First-principles data

According to transition-state theory on rev-vdW-DF2//r2SCAN+rVV10, dimethylbis(methylcyclopentadienyl)hafnium adsorbed on a-HfO2 (6.7 OH/nm²) (slab cell with a surface area of 1.19 nm²) (remark: not checked against measurements; crowded by its periodic images; one patch of a glass that a learned potential made) has an Arrhenius Ea for molecular desorption at 250 °C of 1.04 eV, a log10 of the rate constant for non-dissociative desorption in s⁻¹ at 150 °C of 5.6, a log10 of the rate constant for non-dissociative desorption in s⁻¹ at 250 °C of 8.0, a log10 of the rate constant for non-dissociative desorption in s⁻¹ at 350 °C of 9.6 and a log10 of the rate constant for non-dissociative desorption in s⁻¹ at 450 °C of 10.7. At the ωB97M-V//ωB97X-D3(BJ) level, BI⁺ formation from gas-phase BClI (e⁻ + BClI → BI⁺ + Cl + 2e⁻) (remark: not checked against measurements) shows a thermochemical threshold at 0 K of 12.95 eV. According to DD-PBE0 on HSE06 geometries, the Au_Si–C_Si center in diamond cubic Si (space group Fd-3m, No. 227) (charge -1, spin 1, about C3v symmetry, nucleus: C with 3 Si at 1.92 Å and 1 Au at 2.26 Å, part of the defect, 2.26 Å from the atom with the most spin) has an A_iso(¹³C) of -4.00 MHz, a dipolar ¹³C hyperfine coupling constant T (A∥ = a_iso + 2T) of -1.18 MHz and a net unpaired spin inside the atomic Voronoi polyhedron of 0.027 electrons. At the CCSD(T)//ωB97X-D3(BJ) level, the gas-phase dissociative electron attachment e⁻ + [AlMe2Cl]2 → AlMe2Cl⁻ + AlMe2Cl (remark: not checked against measurements) shows a thermochemical threshold at 0 K of 0.95 eV. At the transition-state theory on rev-vdW-DF2//r2SCAN+rVV10 level, the reaction [C4H9O3P]H* + Hf(NMe2)4 → [C4H9O3P]Hf(NMe2)3* + HNMe2 (Hf(NMe2)4 = tetrakis(dimethylamido)hafnium) at a full inhibitor layer of butylphosphonic acid (bound by BuPO3H2 + OH* → PC4H10O3* + H2O; 0.7 per nm²) on methylated a-SiO2 representing SiOCH, with surface densities of 2.8 nm⁻² for Si-CH3 and 1.4 nm⁻² for OH (in-plane cell area 1.45 nm², pressure of the gas 10 Pa) (remark: not checked against measurements; from a constrained structure, not a true saddle; one patch of a glass that a learned potential made; the slab may have a lower form; with estimated vibrations) shows a log10[k(250 °C)/s⁻¹] for the adsorbed precursor state reacting of 12.1, a lg(k_rev/s⁻¹), T = 250 °C of -2.2 and a decadic logarithm of the reaction probability per incident molecule at 250 °C of -1.5. According to HSE06-D3(BJ)//r2SCAN+rVV10, the reaction [C6H4N3]* + HfCp(NMe2)3 → NMe2* + [C6H4N3]Hf(C5H5)(NMe2)2 (HfCp(NMe2)3 = (cyclopentadienyl)tris(dimethylamido)hafnium) at a full inhibitor layer of benzotriazole (bound by benzotriazole + NH2* → C6H4N3* + NH3; 3.4 per nm²), less one molecule per cell, on a-Si3N4 with 4.3 NH2/nm² and 4.3 NH/nm² (slab cell with a surface area of 1.16 nm²) (remark: not checked against measurements; its edge-sharing tetrahedra may be unusually reactive; one patch of a glass that a learned potential made; the slab has a lower form) has an energy of the transition state with respect to the separated reactants of 1.43 eV, an ETS − EIS, with the adsorbed state as initial state (IS) of 2.45 eV, an energy change of reaction from isolated reactants to adsorbed products of -1.88 eV and a reaction energy from the separated reactants to the separated products of -0.71 eV. According to PBE0-D3(BJ)//ωB97X-D3(BJ), the gas-phase dissociative ionization e⁻ + RhCp(CO)(NCMe) → RhCp(CO)⁺ + MeCN + 2 e⁻ (NCMe: acetonitrile) (remark: not checked against measurements) has a thermochemical threshold at 0 K of 8.17 eV. According to rev-vdW-DF2//r2SCAN+rVV10, the reaction AlBr2* + F* + SiBr4(g) → AlBr3* + SiFBr3(g) at a top Al atom (originally bonded to 5 F) on fivefold-coordinated site on the α-AlF3 (01-12) surface (A = 1.92 nm² per surface cell) (remark: not checked against measurements; a state may be metastable) has a ΔE of ligand uptake of 1.06 eV. According to optB88-vdW//rev-vdW-DF2, the reaction 3 Pt(MeCp)(CH3)3(g) + 1/2 Si2Cl6(g) → Pt3Si(s) + 3 cyclo[C(CH2)CHCHCHCH](g) + 9/4 C2H4(g) + 9/2 CH4(g) + 3 HCl(g) (remark: this method missed its lab check, putting depositions too far uphill) has an electronic reaction energy ΔEr of -0.31 eV, a Gibbs free energy of reaction at 200 °C and 1 bar partial pressure of each gas of -6.81 eV, a Gibbs free energy of reaction at 300 °C and 1 bar partial pressure of each gas of -8.00 eV and a Gibbs free energy of reaction at 400 °C and 1 bar partial pressure of each gas of -9.18 eV. At the ωB97M-V/SMD//B3LYP-D4 with no outer waters level, aqueous [Au(C3H4N2)(OH)] (linear, singlet, ligand bound by 1 ring N, protonated at ring N; ligand, in any protonation state: pyrazole) shows a HOMO eigenvalue of -9.494 eV, an orbital energy of the possibly diffuse LUMO of 1.089 eV, a continuum solvation energy of -81.9 kJ mol⁻¹ and a molecular electric dipole moment of 11.43 D. According to PBEsol on r2SCAN+rVV10 geometries, a slab model of the tetragonal Hf0.5Zr0.5O2 (100) surface (P42/nmc, free-standing, 8 cation layers) (indexed with a = 3.6 Å, b = 3.6 Å, c = 5.2 Å, alternating Hf/Zr layers, coverage of 1 H2O per 37 Å² surface cell on each side) (remark: the same calculation in r2SCAN+rVV10 missed its lab check; it may have no barrier to the lower form; only metastable) has a surface energy γ (mean of both faces, relative to the crystal and free H2O at 0 K) of 0.6 J/m2. At the LAK on r2SCAN geometries level, an O atom (bonded to 1 In, 1 Ga and 1 Zn; 2.84 Å from the defect) at an O vacancy (charge +2; the missing O was bonded to 2 In and 1 Ga; nearest metals In at 1.9 Å, In at 2.5 Å, Ga at 2.7 Å, Ga at 3.4 Å and In at 3.8 Å) in amorphous InGaZnO4 with a low mass density of 4.75 g cm⁻³ (remark: such values missed their lab check; a learned potential made the glass) shows an electric quadrupole coupling constant C_Q of the O-17 nucleus of 5.94 MHz. At the hybrid DFT (HSE06) level, the point defect Y_Ge in Ge-I (total spin moment of 0 μB in the +1 charge state and 1 μB in the 0 charge state) (remark: it has rearranged away from the named sites; one charge is never the lowest (negative U); such values missed their lab check) shows an E_rel (q = +1, from the q = 0 geometry) of 0.04 eV, a Huang-Rhys parameter for charge state +1, from the relaxed geometry of charge state 0 of 2.5, a ħω_eff, charge state q = +1, along the +1/0 configuration coordinate of 15 meV, an E_rel (q = 0, from the q = +1 geometry) of 0.04 eV, a Huang-Rhys parameter for charge state 0, from the relaxed geometry of charge state +1 of 2.5 and a ħω_eff, charge state q = 0, along the +1/0 configuration coordinate of 16 meV. At the CCSD(T)//ωB97X-D3(BJ) level, the reaction CHF2OCH3(g) + e⁻ → CHF2OCH2⁻(g) + H(g) (parent molecule: difluoromethyl methyl ether) (remark: not checked against measurements) shows a thermochemical threshold at 0 K of 3.46 eV. At the r2SCAN+rVV10 level, MoO2Cl2 adsorbed on a full inhibitor layer of 1-hexyne (bound by BuCCH → C6H9* + ½ H2; 5.9 per nm²) on pristine Mo(110) (slab cell with a surface area of 1.54 nm²) shows a nearest-neighbor distance from the molecule's Mo to inhibitor H of 3.16 Å, a height of the precursor Mo atom above the topmost heavy atom of the undisturbed layer of 2.5 Å and an adsorbate net charge from Bader analysis of -0.26 e. According to r2SCAN+rVV10, the tetragonal polymorph of Hf0.5Zr0.5O2 (P42/nmc) with cerium replacing 12.5% of the host cations (coherent with the (111) plane of the polar phase at -2% biaxial strain, in its own most stable orientation, one SQS supercell (Hf14Zr14Ce4O64)) (remark: the tetragonal cell is distorted, and is tetragonal only on average) has a cell volume divided by the number of cation sites of 34.29 Å^3 and an in-plane film stress, averaged over the two in-plane directions (tensile > 0) of -1.6 GPa. According to r2SCAN+rVV10, a wurtzite AlN(0001) capacitor with Mo-terminated MoN(0001) electrodes under short-circuit boundary conditions (tFE = 8 cation layers, MoN (NiAs type) strained to match the FE, single domain, abrupt metal/FE interfaces) (remark: not checked against measurements) has an E⊥ in the film (normal to the film plane, negative if opposing P) of 3.7 MV/cm. According to rev-vdW-DF2//r2SCAN+rVV10, the reaction SiH2Cl2(g) → SiHCl2* + H* (dissociative adsorption; SiHCl2 goes to the Ge atom and H to the Si atom) at neighbouring atoms of two dimers in one row (bare Si and bare Ge) on clean Si(001) 2×1 (lateral cell area of 2.36 nm²) (remark: not checked against measurements) has an E_ads before reaction (negative = bound) of -0.44 eV. At the B2GP-PLYP-D3(BJ)//ωB97X-D3(BJ) level, gaseous Rh(NMe2)⁻ (doublet, anion of: (dimethylamido)rhodium) shows a change in electronic energy from doublet to quartet of 0.05 eV. At the r2SCAN+rVV10//rev-vdW-DF2 level, the reaction Si3H8* → SiH3SiHSiH3* + H* on Co/Si-terminated CoSi(100) (remark: not checked against measurements; an adsorbate has partly split; the slab's lower magnetic state isn't used) shows a reaction energy relative to isolated adsorbed species, without coadsorbate interactions of -0.42 eV. According to ωB97X-D3(BJ), the precursor complex for the gas-phase AlCl3 + SiCl2 → Al(SiCl3)Cl2 insertion (2S+1 = 1) has a molar entropy at 298 K and 1 bar referenced to the isolated reactants of -162.3 J/(mol K), an internuclear distance R(Al–Cl) of the additional bond between the two reactant fragments of 2.23 Å, a Mayer bond order of the additional Al–Cl bond between the two reactants of 0.74 and a total Hirshfeld charge of the reactant 1 fragment of -0.08 e. At the DD-r2SCAN level, the point defect As_O in corundum (Al2O3) (energetically preferred configuration in each charge state) (remark: the supercell may bias an open shell's anisotropy; not checked against measurements) shows a slope of the defect formation energy versus biaxial strain in the (001) plane (tensile positive) for charge state 0 of -554 meV/%, a strain derivative of the defect formation energy for uniaxial stress along [100] (tensile strain positive), charge state 0, minimum over defect orientations of -223 meV/% and a strain sensitivity of the defect formation energy under [100] uniaxial tensile stress, signed maximum over orientations (q = 0) of -182 meV/%. According to r2SCAN+rVV10, zinc blende Zn0.67Mg0.33O with Y on 8.33% of the cation sites and compensating vacancies on 4.17% of the cation sites (stress-free, one quasi-random Zn26Mg16Y4O48 cell) (remark: not checked against measurements) has a ΔE vs. wurtzite (B4) of 29.4 meV per formula unit. According to r2SCAN + T-matrix and Boltzmann transport, the point defect Au_In in zincblende InP (space group F-43m, No. 216) (neutral charge state, spin moment 2 μB, defect density 1×10²⁰ cm⁻³) (remark: this method missed its lab check; leaves out scattering by the defect's spin or reorientation; sensitive to a small gap between the defect's levels) has a ⟨τph-def⁻¹⟩ at 0.5 THz (mass difference only) of 0.029 ns⁻¹, a ⟨τph-def⁻¹⟩ at 1 THz (mass difference only) of 0.91 ns⁻¹, a ⟨τph-def⁻¹⟩ at 1.5 THz (mass difference only) of 24 ns⁻¹, a ⟨τph-def⁻¹⟩ at 2 THz (mass difference only) of 23 ns⁻¹ and a ⟨τph-def⁻¹⟩ at 3 THz (mass difference only) of 13 ns⁻¹.